DFT results

Cu2ZnMnIn2O6 (Pc) / r2SCAN+U / bulk elastic modulus: 136 GPa
cubic Os2TaIn (No. 225) / r²SCAN / bulk elastic modulus: 269 GPa
rhombohedral LuCu3CrTc3O12 (No. 148) / r2SCAN+U / bulk elastic modulus: 230 GPa
Mn2Fe2O7 (Fd-3m) / r²SCAN / bulk elastic modulus: 229 GPa
rhombohedral Na2BiIO6 (No. 148) / r2SCAN+rVV10 / bulk elastic modulus: 112 GPa
orthorhombic Na3LiCd2Bi2O (No. 71) / r2SCAN+rVV10 / bulk elastic modulus: 33 GPa
monoclinic Pt5Ge (No. 12) / r²SCAN / bulk elastic modulus: 237 GPa
cubic Sc3Ni8Zn5 (No. 221) / r²SCAN / bulk elastic modulus: 143 GPa